r2SCAN meta-GGA predicts that the ZrO2–crystalline Zr3WC4 interface, with 2 interfacial O atoms per nm² (remark: a learned potential made the glass) has a vacuum WF of the gate electrode with the dielectric removed of 4.512 eV and an unrelaxed interfacial separation energy per unit area of 4.030 J/m^2.
r2SCAN meta-GGA predicts that Ag on amorphous HfO2 (remark: a learned potential made the glass) has a vacuum WF of the gate electrode with the dielectric removed of 4.011 eV and an unrelaxed interfacial separation energy per unit area of 0.515 J/m^2.
r2SCAN meta-GGA predicts that the Al2O3–largely disordered Pb interface, with 2 interfacial O atoms per nm² (remark: a learned potential made the glass) has a vacuum WF of the gate electrode with the dielectric removed of 4.658 eV and an unrelaxed interfacial separation energy per unit area of 1.962 J/m^2.
r2SCAN meta-GGA gives BaPt on amorphous HfO2 (remark: a learned potential made the glass) a vacuum WF of the gate electrode with the dielectric removed of 2.304 eV and an unrelaxed interfacial separation energy per unit area of 1.867 J/m^2.
r2SCAN meta-GGA predicts that the ZrO2–Ru3Ti interface (remark: a learned potential made the glass) has a vacuum WF of the gate electrode with the dielectric removed of 4.047 eV and an unrelaxed interfacial separation energy per unit area of 2.815 J/m^2.
r2SCAN meta-GGA predicts that the HfO2–crystalline Hf interface, with 4.5 interfacial O atoms per nm² (remark: a learned potential made the glass) has a vacuum WF of the gate electrode with the dielectric removed of 4.055 eV and an unrelaxed interfacial separation energy per unit area of 3.615 J/m^2.
r2SCAN meta-GGA gives the HfSiO4–crystalline Mo3Pb interface, with 7 interfacial O atoms per nm² (remark: a learned potential made the glass) a vacuum WF of the gate electrode with the dielectric removed of 4.317 eV and an unrelaxed interfacial separation energy per unit area of 1.079 J/m^2.
r2SCAN meta-GGA predicts that the Al2O3–V3Sc interface (remark: a learned potential made the glass) has a vacuum WF of the gate electrode with the dielectric removed of 3.109 eV and an unrelaxed interfacial separation energy per unit area of 3.672 J/m^2.
r2SCAN meta-GGA gives the Al2O3–ReTi interface (remark: a learned potential made the glass) a vacuum WF of the gate electrode with the dielectric removed of 3.479 eV and an unrelaxed interfacial separation energy per unit area of 3.506 J/m^2.
r2SCAN meta-GGA gives the HfSiO4–crystalline Os3Pt interface, with 2 interfacial O atoms per nm² (remark: a learned potential made the glass) a vacuum WF of the gate electrode with the dielectric removed of 5.698 eV and an unrelaxed interfacial separation energy per unit area of 1.013 J/m^2.
r2SCAN meta-GGA gives the Al2O3–crystalline Nb3Ti interface, with 4.5 interfacial O atoms per nm² (remark: a learned potential made the glass) a vacuum WF of the gate electrode with the dielectric removed of 4.512 eV and an unrelaxed interfacial separation energy per unit area of 2.474 J/m^2.
r2SCAN meta-GGA gives crystalline Pt on amorphous Al2O3 (remark: a learned potential made the glass) a vacuum WF of the gate electrode with the dielectric removed of 5.729 eV and an unrelaxed interfacial separation energy per unit area of 1.193 J/m^2.
r2SCAN meta-GGA gives the HfO2–crystalline W3AlN4 interface, with 4.5 interfacial O atoms per nm² (remark: a learned potential made the glass) a vacuum WF of the gate electrode with the dielectric removed of 5.561 eV.
r2SCAN meta-GGA predicts that largely disordered TiZr on amorphous Al2O3 with 4.5 O/nm² between them (remark: a learned potential made the glass) has a vacuum WF of the gate electrode with the dielectric removed of 3.507 eV.
r2SCAN meta-GGA gives the Al2O3–Cd3Mn interface (remark: a learned potential made the glass) a vacuum WF of the gate electrode with the dielectric removed of 3.915 eV and an unrelaxed interfacial separation energy per unit area of 0.653 J/m^2.
r2SCAN meta-GGA gives the ZrO2–crystalline V3WN4 interface, with 4.5 interfacial O atoms per nm² (remark: a learned potential made the glass) a vacuum WF of the gate electrode with the dielectric removed of 6.048 eV.